Simulation summary

Formula  Space group  System  Method  Remark  Result
Al vacancy near the pseudomorphic Al0.5Ga0.5N/GaN(0001) interface  -  1.0 Å inside Al0.5Ga0.5N, measured from interface 2 with the N-polar (000-1) face of GaN, bonded to 4 N  HISS  one site in one model; a metastable level in HSE06; the defect moves or rebonds away from this site; a broken-symmetry spin state; the same calculation in HSE06 missed its lab check  transition level above valence band of GaN (+2/+1) 0.36 eV
the gas-phase dissociation RhCp(CO)(thf) → RhCp(thf) + CO  -  thf: tetrahydrofuran  PBE0-D3(BJ)//ωB97X-D3(BJ)  not checked against measurements  bond dissociation energy at 0 K 2.25 eV
O vacancy near the interface of HfO2/SiO2 on Si(001) (model 2)  -  depth 4.6 Å into a-HfO2 from the second SiO2–HfO2 interface (interface 3), bonded to 3 Hf  HSE06  one site in one model; one charge is only metastable; the glass itself may hold the carrier; a lower structure may be missing; this method missed its lab check; includes rebonding  mass-weighted displacement ΔQ between the charge states (+2/0) 26.0 amu^½ Å
CCO* → CO* + C* on Ir(100)  -  -  harmonic transition-state theory on r²SCAN+rVV10//rev-vdW-DF2  the same calculation in rev-vdW-DF2 missed its lab check on barriers  log10 of the forward rate constant in s⁻¹ (200 °C) 6.7; log10 of the forward rate constant in s⁻¹ (300 °C) 7.8; log10 of the forward rate constant in s⁻¹ (400 °C) 8.5; log10 of the backward rate constant in s⁻¹ (300 °C, per site at unit coverages) -2.4
α-quartz SiO2  P3221  substitutional Zr impurity at the Si site adjacent to interstitial Na, charge 0, spin 1/2, about C1 symmetry, nucleus: Na with 6 O at 2.14 to 2.47 Å, part of the defect, 3.16 Å from the atom with the most spin  HSE06  this charge is never the stable one; the isotropic part lacks core polarization  isotropic ²³Na hyperfine coupling a 10.0 MHz; axial ²³Na hyperfine coupling b (A∥ = a + 2b) 0.56 MHz
cubic Sc2O3  -  substitutional F impurity at the O site adjacent to a substitutional F impurity at the O site, ground-state structure at each charge state q  HSE06  the pair may not be bound; not checked against measurements  transition level above the valence band top at a hydrostatic volume change of -1.5% (+2/0) 5.037 eV; transition level above the valence band top at a hydrostatic volume change of +1.5% (+2/0) 5.002 eV; transition level above the valence band top at -2% biaxial strain in the (001) plane in the most favourable orientation (+2/0) 4.953 eV; transition level above the valence band top at +2% biaxial strain in the (001) plane in the most favourable orientation (+2/0) 4.898 eV; transition level above the valence band top at -1% strain under uniaxial stress along [110] in the most favourable orientation (+2/0) 5.008 eV; transition level above the valence band top at +1% strain under uniaxial stress along [110] in the most favourable orientation (+2/0) 4.988 eV
gas-phase ion-pair formation e⁻ + Hf(NMe2)(OH)2 → Hf(OH)2⁻ + NMe2⁺ (rearranged) + e⁻  -  -  r²SCAN-D4//ωB97X-D3(BJ)  not checked against measurements  thermochemical threshold energy at 0 K 9.63 eV
amorphous In-Ga-Zn oxide (In:Ga:Zn = 1:2:1)  -  O atom (neighbours Zn at 1.94 Å (which has 4 O), Ga at 1.99 Å (4 O), In at 2.10 Å (4 O), Zn at 2.11 Å (5 O); 2.41 Å from the defect) at an O vacancy (charge +2; the missing O was bonded to 1 In, 1 Ga and 1 Zn; nearest metals Zn at 2.5 Å, In at 2.8 Å, Ga at 2.9 Å, Ga at 3.2 Å and Zn at 3.3 Å), 1 eV broadening, energy scale calibrated to ZnO's measured peak  r²SCAN with a full core hole  not checked against measurements; a learned potential made the glass  peak cross-section of the O K-edge absorption (1st of 2 peaks) 1.47 Mb; peak cross-section of the O K-edge absorption (2nd of 2 peaks) 0.65 Mb